First-principles data

[HSE] Sc2MgN (space group No. 194): calculated energy gap = 0.00 eV
[HSE] OsSrF6 (space group No. 148): calculated energy gap = 2.18 eV
[r2SCANh] HfK2Cs2S4 (space group No. 21): calculated energy gap = 3.70 eV
[OFR2] AlGa6Mg (space group No. 123), under 2.5 GPa: calculated energy gap = 0.00 eV
[HSE] MnBAsO (space group No. 26), under 6 GPa: calculated energy gap = 0.00 eV
[HSE] BiTiBaNaO6 (space group No. 216) (remark: doubtful: two programs disagree under PBEsol): calculated energy gap = 2.34 eV
[HSE] BaLuAgS3 (space group Cmcm), +0.5% biaxial strain in the (001) plane: calculated energy gap = 2.55 eV
[HSE06+D3] O (oxygen) (space group No. 136), under 4.5 GPa: calculated energy gap = 2.93 eV